crystal & space group & functional & result \\
\hline
C$_2$GeTi$_3$ MAX phase & - & MS2 & elastic constant C33 355 GPa; elastic constant C44 145 GPa; elastic constant C66 144 GPa \\
RhSb3 & Im-3 & HSEsol & calculated least direct gap 0.27 eV \\